First-principles data

With PET-OMat-S+D3(BJ) (machine-learned potential), we obtain for monoclinic BiIn2SbTe6 (Cm, #8) a K_0 of 38 GPa.
Calculations on tetragonal Fe2Co2Ni3Pt (I4mm, #107) with EAM (force field) yield a K_0 of 171 GPa.
With PET-MAD-S 1.6 (machine-learned potential), we obtain for monoclinic Sr2Pb2Bi2AsCl3 (Cm, #8) a K_0 of 29 GPa.
Calculations on monoclinic Sc3InGa2N6 (Cm, #8) with DFT-r2SCAN yield a K_0 of 210 GPa.
With MACE-MPA-0 (machine-learned potential), we obtain for rhombohedral Mg2SnGeO6 (R3, #146) a K_0 of 157 GPa.
Calculations on rhombohedral Mg4InSb (R-3m, #166) with MACE-MPA-0 (machine-learned potential) yield a K_0 of 39 GPa.
Calculations on monoclinic YTaO4 (P2_1/c, #14) with MACE-MPA-0 (machine-learned potential) yield a K_0 of 179 GPa.
Calculations on monoclinic Al3AsP2O12 (C2, #5) with MACE-MPA-0+D3(BJ) (machine-learned potential) yield a K_0 of 32 GPa.
With PET-OMat-S (machine-learned potential), we obtain for orthorhombic PdPt5ZnAl (I2_12_12_1, #24) a K_0 of 193 GPa.
Calculations on trigonal CdZn5S2O4 (P3m1, #156) with DFT (LDA) yield a K_0 of 115 GPa.
As measured, ZrO2 (cubic, Fm-3m) has a bulk modulus of 239 GPa (film, nanostructure, nanocrystalline, 5-10 nm grains, stabilizer-free, derived from indentation, nanoindentation). With rigid-ion Morse (force field), we obtain for fluorite ZrO2 a K_0 of 303 GPa.
Calculations on tetragonal ZnInGaTe4 (I-4, #82) with PET-OMAD-S (machine-learned potential) yield a K_0 of 36 GPa.